Crystal  Method  Remark  Formation energy (gas-phase references: CH4, H2O, H2) [eV]
HCO on the Si-terminated PtSi(011) surface (axes b < a < c)  rev-vdW-DF2  this method missed its lab check  1.47